DFT results

low-density a-InGaZnO4 (ρ = 5.53 g/cm³), O atom (bonded to 1 In, 1 Ga and 1 Zn; 2.71 Å from the defect) at an O vacancy (charge 0; the missing O was bonded to 1 In, 2 Ga and 1 Zn; nearest metals Zn at 1.5 Å, Ga at 1.7 Å, Ga at 2.3 Å, In at 2.4 Å and Ga at 3.7 Å)
functional: HSE06 on r2SCAN geometries
remark: such values missed their lab check; a learned potential made the glass
quadrupole coupling C_Q of ¹⁷O: 4.42 MHz